First-principles data

- KTcCl3 (space group C2/c): r2SCAN+rVV10 density 3.29 g/cm³, energy above competing phases 57 meV/atom, cohesive energy 3.79 eV/atom
- SrPbCu4O4 (space group C2), no spin: r2SCAN density 6.71 g/cm³, cohesive energy 4.30 eV/atom